Stillinger-Weber (force field) gives HgCdSTe (space group R3m) (-0.75% biaxial strain in the (10-10) plane) a strain energy per atom of 0.877 meV/atom and a ⟨σ∥⟩ (tension positive) of -0.656 GPa.
r²SCAN gives corundum-type Mg4Ta2O9 (space group P-3c1) (+2.4% biaxial strain in the (11-20) plane, other dimensions held) a strain energy per atom of 13.29 meV/atom and a ⟨σ∥⟩ (tension positive) of 8.275 GPa.
rigid-ion Morse (force field) predicts that Ca1 O4 Zn3 (space group Amm2) (under biaxial strain of +1% in the (010) plane) has a strain energy per atom of 1.528 meV/atom and a ⟨σ∥⟩ (tension positive) of 1.767 GPa.
PET-MAD-S 1.6 (machine-learned potential) gives Al1 Ga1 P2 (space group P3m1) (under biaxial strain of -2% in the (0001) plane) a strain energy per atom of 10.07 meV/atom and a ⟨σ∥⟩ (tension positive) of -4.080 GPa.
PBE gives Ag1 Cr1 Se1 Te1 (space group R3m) (under biaxial strain of -1.5% in the (0001) plane) (remark: doubtful: it includes the strain energy of another functional's geometry) a strain energy per atom of 10.57 meV/atom.
MACE-MPA-0 (machine-learned potential) gives Ca1 O2 Zn1 (space group P3m1) ((112̄0) plane strained biaxially by -4.5%, remaining dimensions unchanged) a strain energy per atom of 39.18 meV/atom and a ⟨σ∥⟩ (tension positive) of -10.05 GPa.
r²SCAN predicts that C1 Ge2 Si2 Sn1 (space group P3m1) (uniaxial [0001] strain of -3%) has a strain energy per atom of 11.73 meV/atom and an axial stress under uniaxial loading (tensile positive) of -6.378 GPa.
PBE gives Ag1 Fe3 Ni2 Pt6 (space group C2/m) ((010) plane strained biaxially by +2.4%, remaining dimensions unchanged) (remark: doubtful) a strain energy per atom of 21.48 meV/atom.